Ru (0001), bare, (1-ethyl-1,4-cyclohexadiene)(ethylbenzene)ruthenium adsorbed on a full inhibitor layer of (dimethylamino)trimethylsilane (bound by SiMe3(NMe2) → SiC5H14N* + ½ H2; 1.9 per nm²), less one molecule per cell,, slab cell with a surface area of 1.57 nm² by r²SCAN+rVV10 => interatomic distance of the closest molecule–surface ruthenium–ruthenium pair 2.69 Å, shortest carbon–ruthenium distance, from the molecule to the surface 2.15 Å, Δz of the precursor's Ru from the undisturbed layer's top heavy atom, positive above it -2.3 Å, net charge of the adsorbed molecule by Bader charge analysis -0.71 e